PBE run on cubic Fe₇Ni intermetallic in Im3̄m, [110] axis strained uniaxially by +3% finished: ρ = 7.954 g/cm³, avg. NN distance rNN = 2.455 angstrom, shortest Fe–neighbor distance in the first coordination shell = 2.455 angstrom, maximum first-shell bond length around iron = 2.505 angstrom, average strain perpendicular to the loading direction = -0.705 %
PBE run on HfTiSi in F-43m finished: ρ = 6.925 g/cm³, avg. NN distance rNN = 2.706 angstrom, a = 6.249 angstrom, average distance from the Ti site to its 8 nearest neighbors = 2.706 angstrom
rev-vdW-DF2 run on tetragonal PbMn₂GeO₆ in P4mm finished: ρ = 6.822 g/cm³, avg. NN distance rNN = 1.930 angstrom, a = 3.722 angstrom, unit-cell parameter c = 8.533 angstrom, avg. 1NN shell distance (Mn site) = 1.844 angstrom
PBE run on tetragonal MgZn₂PSb in P4mm finished: ρ = 4.572 g/cm³, avg. NN distance rNN = 2.677 angstrom, a = 4.007 angstrom, unit-cell parameter c = 6.963 angstrom, average distance from the Mg site to its 5 nearest neighbors = 2.900 angstrom
PBEsol run on rhombohedral AuCu₃O₂ (gold copper oxide) in R3̄m finished: ρ = 8.460 g/cm³, avg. NN distance rNN = 1.869 angstrom
PBEsol run on rhombohedral ordered TiS₁.₅Te₀.₅ in R3̄m finished: ρ = 4.356 g/cm³, avg. NN distance rNN = 2.464 angstrom, a = 7.136 angstrom, unit-cell parameter c = 16.57 angstrom, average distance from the Ti site to its 6 nearest neighbors = 2.493 angstrom
PBEsol run on InVO4 in I41/amd finished: ρ = 5.197 g/cm³, avg. NN distance rNN = 1.783 angstrom, a = 6.816 angstrom, unit-cell parameter c = 6.322 angstrom, average distance from the In site to its 8 nearest neighbors = 2.306 angstrom; vs experimental value: InVO4 (phase not stated): density = 4.61 g/cm³ (crystalline phase)
PBE run on monoclinic ordered Si₀.₅Ge₂.₅P₄ in Pm finished: ρ = 3.256 g/cm³, avg. NN distance rNN = 2.329 angstrom, a = 9.880 angstrom, unit cell dimension b = 3.801 angstrom, unit-cell parameter c = 9.948 angstrom, lattice parameter β (conventional cell) = 119.3 °
PBEsol run on cubic Mn₃Ga in Fm3̄m (remark: not the ground state) finished: ρ = 8.552 g/cm³, avg. NN distance rNN = 2.455 angstrom, a = 5.669 angstrom, average distance from the Ga site to its 8 nearest neighbors = 2.455 angstrom; vs experimental value: Mn3Ga (D0_3, Fm-3m): a = 5.91 Å (cubic, out-of-plane parameter, film on V (001)); Mn3Ga (tetragonal, I4/mmm): density = 7184 kg/m³ (300 K, from X-ray cell)
PBE run on trigonal GeNbAsO₆ in P312 finished: ρ = 4.920 g/cm³, avg. NN distance rNN = 1.946 angstrom, a = 5.161 angstrom, unit-cell parameter c = 4.923 angstrom, average distance from the Ge site to its 6 nearest neighbors = 2.389 angstrom
r²SCAN run on trigonal HfZrAlN₃ (hafnium zirconium aluminum nitride) in P3m1 finished: ρ = 8.724 g/cm³, avg. NN distance rNN = 2.146 angstrom, a = 3.099 angstrom, unit-cell parameter c = 7.750 angstrom, average distance from the Al site to its 6 nearest neighbors = 2.109 angstrom
PBE run on rhombohedral Mn₃Cr₃O₈ (manganese chromium oxide) in R3̄m (remark: not the ground state) finished: ρ = 4.809 g/cm³, avg. NN distance rNN = 2.021 angstrom, a = 6.020 angstrom, unit-cell parameter c = 14.81 angstrom, average distance from the Cr site to its 6 nearest neighbors = 2.018 angstrom
PBEsol run on ZnPt in Pm-3m finished: ρ = 15.51 g/cm³, avg. NN distance rNN = 2.626 angstrom, a = 3.032 angstrom, average distance from the Zn site to its 8 nearest neighbors = 2.626 angstrom
PBEsol run on Li3PbGaTe4 in P-43m finished: ρ = 4.893 g/cm³, avg. NN distance rNN = 2.762 angstrom, a = 6.497 angstrom, average distance from the Pb site to its 10 nearest neighbors = 3.137 angstrom
PBEsol run on orthorhombic TlSbZr₂O₆ in Amm2 finished: ρ = 7.003 g/cm³, avg. NN distance rNN = 2.092 angstrom, a = 8.227 angstrom, unit cell dimension b = 5.813 angstrom, unit-cell parameter c = 5.994 angstrom, average distance from the Zr site to its 4 nearest neighbors = 2.050 angstrom
PBEsol run on rhombohedral ordered RuGe₀.₂₅Si₀.₇₅ in R3 finished: ρ = 8.797 g/cm³, avg. NN distance rNN = 2.402 angstrom, a = 6.666 angstrom, unit-cell parameter c = 8.258 angstrom, average distance from the Ru site to its 13 nearest neighbors = 2.707 angstrom